Relaxed structures from a DFT study of Al on Si's site next to F on O's site in HfSiO4 (I41/amd)

They can include metastable forms, forms that only their symmetry keeps from distorting, and reference structures, such as a clean host or a free molecule. Many lattices were held, and may come from another functional. Learned potentials proposed many of the starting structures, and made any amorphous part.

A supercell with the defect (1 Al, 1 F, 30 Hf, 119 O and 29 Si atoms, charge +1, net moment 1 μB), relaxed in HSE06:
180
Lattice="9.8718 3.2906 8.9562 3.2906 -9.8718 -8.9562 -3.2906 9.8718 -8.9562" pbc="T T T"
O -0.008 0.433 -16.758
Si -0.003 1.645 -15.674
O 1.198 -1.643 -15.264
O 1.211 1.643 -14.592
Hf 3.283 1.636 -14.184
O 3.311 -0.431 -13.771
O 0.007 3.718 -13.098
Si 3.302 -1.642 -12.688
Hf 0.003 1.644 -12.686
O 2.082 -4.923 -12.273
O 2.083 1.641 -12.279
O 4.513 1.65 -12.271
O 2.091 -1.65 -11.605
O 4.534 -1.609 -11.617
Si 3.296 -4.934 -11.194
Si 3.293 1.644 -11.195
Hf -0.004 4.931 -11.203
O 0.004 0.433 -10.784
O 6.579 0.418 -10.827
O 0.004 2.86 -10.782
O 6.579 2.863 -10.781
O 3.293 -6.146 -10.11
O 3.319 -3.718 -10.115
O 3.29 0.431 -10.114
O 3.292 2.86 -10.113
Hf 3.296 -8.227 -9.703
Hf 3.282 -1.64 -9.698
Si 0.004 1.646 -9.702
Si 6.575 1.618 -9.721
Hf 3.294 4.928 -9.708
O 5.37 -1.667 -9.265
O 1.215 -1.644 -9.29
O -1.21 4.926 -9.301
O 5.368 4.946 -9.288
O 1.221 4.955 -9.289
O 5.383 -4.984 -8.594
O 1.218 1.645 -8.623
O 5.364 1.627 -8.636
O 7.785 1.626 -8.634
O -1.242 8.224 -8.639
Hf 3.325 -4.94 -8.22
Si 6.583 -1.66 -8.177
Hf 3.291 1.647 -8.211
Si 0.002 4.935 -8.214
Si 6.581 4.94 -8.207
O 3.292 -7.011 -7.797
O 3.291 -2.865 -7.8
O 3.289 -0.434 -7.802
O 3.29 3.741 -7.798
O 3.337 6.185 -7.766
O 6.587 -2.877 -7.111
O 6.579 -0.438 -7.117
O 0.011 3.724 -7.131
O 6.575 3.726 -7.128
O -0.018 6.149 -7.138
O 6.58 6.161 -7.131
Hf -0.026 8.223 -6.757
Hf 6.599 -4.953 -6.694
Si 3.292 -1.649 -6.722
Hf 6.576 1.644 -6.723
Hf 0.009 1.652 -6.718
Si 3.299 4.944 -6.707
O 2.011 8.233 -6.456
O 2.112 -4.941 -6.308
O 4.527 -4.943 -6.3
O 2.079 1.648 -6.311
O 8.645 1.649 -6.309
O 4.503 1.653 -6.316
O 4.54 8.211 -6.321
O 2.073 -1.654 -5.645
O 4.504 -1.651 -5.642
O 8.661 -1.64 -5.635
O 8.654 4.943 -5.638
O 2.084 4.971 -5.63
O 4.507 4.959 -5.62
Si 3.323 -4.942 -5.219
Hf 6.582 -1.648 -5.217
Si 3.293 1.646 -5.23
Si 9.86 1.652 -5.228
Hf 0.004 4.942 -5.224
Hf 6.583 4.929 -5.215
Al 3.134 8.104 -5.217
O 6.596 -6.156 -4.804
O 6.589 -3.726 -4.799
O -0.004 0.437 -4.811
O 6.576 0.432 -4.814
O 0.004 2.865 -4.814
O 6.578 2.86 -4.814
O 0.03 7.016 -4.812
O 6.553 7.023 -4.83
O 3.293 0.427 -4.158
F 3.277 9.502 -4.205
O 3.296 -3.727 -4.15
O 9.882 -3.698 -4.133
O 9.867 0.442 -4.143
O 3.292 2.855 -4.147
O 9.867 2.864 -4.145
O 3.281 6.987 -3.974
Si 6.587 -4.941 -3.724
Hf 3.281 -1.649 -3.749
Hf 9.877 -1.625 -3.732
Si 6.579 1.646 -3.734
Si 0 1.653 -3.731
Hf 3.295 4.924 -3.693
Si 6.555 8.231 -3.736
O 1.194 -1.653 -3.337
O 5.357 -1.648 -3.327
O 7.794 -1.639 -3.322
O 1.222 4.923 -3.311
O 5.372 4.931 -3.307
O 7.797 4.947 -3.319
O 1.213 1.648 -2.651
O 7.794 1.65 -2.652
O 7.776 8.22 -2.663
O 5.336 8.259 -2.657
O 5.37 -4.945 -2.647
O 7.801 -4.939 -2.642
O 5.369 1.647 -2.649
Si 6.574 -1.644 -2.255
Hf 9.878 -4.901 -2.217
Hf 3.29 1.629 -2.249
Hf 9.873 1.652 -2.245
Si 6.588 4.94 -2.231
Hf 3.293 8.137 -2.13
O 3.245 -2.868 -1.858
O 3.248 -0.438 -1.86
O 9.873 -2.843 -1.822
O 9.875 -0.419 -1.828
O 3.306 3.693 -1.814
O 3.304 6.111 -1.739
O 6.572 -2.861 -1.172
O 6.568 -0.429 -1.171
O 6.594 3.724 -1.152
O 6.573 6.154 -1.151
O 6.574 10.301 -1.164
Si 3.241 -1.653 -0.786
Hf 6.588 1.656 -0.756
Si 9.866 -1.628 -0.744
Si 3.311 4.874 -0.704
Hf 6.593 8.231 -0.741
O 11.085 -4.926 -0.332
O 2.082 1.645 -0.337
O 4.517 1.618 -0.327
O 8.658 1.649 -0.339
O 4.506 8.207 -0.308
O 4.473 -1.65 0.254
O 8.66 -1.635 0.339
O 11.1 -1.633 0.326
O 8.664 4.935 0.337
O 4.524 4.887 0.368
Hf 6.515 -1.643 0.673
Si 3.295 1.637 0.745
Si 9.869 1.65 0.743
Hf 6.563 11.518 0.744
Hf 6.595 4.936 0.757
O 6.631 0.399 1.193
O 6.583 2.844 1.162
O 6.592 7.012 1.164
O 6.582 9.439 1.152
O 3.278 0.425 1.822
O 9.864 0.43 1.822
O 3.304 2.843 1.837
O 9.867 2.857 1.831
Hf 9.984 -1.641 2.206
Si 6.586 1.638 2.247
Si 6.585 8.231 2.242
O 5.381 4.945 2.666
O 7.806 4.943 2.656
O 5.377 1.637 3.337
O 7.788 1.643 3.344
O 7.799 8.237 3.323
Hf 9.874 1.659 3.732
Si 6.595 4.975 3.735
O 9.842 -0.436 4.121
O 6.589 3.762 4.824
Hf 6.577 1.768 5.242
O 8.642 1.648 5.637
O 8.657 4.944 6.307
Si 9.862 1.644 6.714
O 9.862 2.86 7.792
